compound, case, theory, "d(Ga-Ge) of the new bond, product [angstrom]", "d(C-Ge) of the new bond, product [angstrom]"
"H/Ge(110) surface, H-covered everywhere but the reaction site", "reaction Ga(C2H5)3(g) → Ga(C2H5)2* + C2H5* (dissociative adsorption) at two bonded surface atoms (bare Ge and bare Ge), A = 1.36 nm² per surface cell", r2SCAN+rVV10, 2.45, 2.00